Simulation summary

[r2SCAN] Si3N2O3 [Cmcm] (remark: doubtful: it relaxed to a cell whose proportions differ from the given one's by over 8%): lowest optical phonon frequency at Γ (imaginary shown as negative) = 130.7 cm^-1, mean clamped-ion dielectric constant = 3.694, long-wavelength refractive index n_∞ averaged over polarisation directions = 1.922